Computed values

InGaZnO₄ (amorphous, low density, 5.24 g/cm³), Zn atom (bonded to 4 O; to 5 O without the defect; 2.91 Å from the defect) at an O vacancy holding two H (charge +2; as one H on metal and a hydroxyl; the missing O was bonded to 2 In and 2 Zn; nearest metals In at 2.0 Å, In at 2.2 Å, Zn at 2.2 Å, Zn at 2.3 Å and Ga at 3.4 Å) by DFT-r2SCAN (remark: such values missed their lab check; a learned potential made the glass) => nuclear quadrupole coupling constant C_Q of ⁶⁷Zn -24.4 MHz, EFG asymmetry parameter η 0.43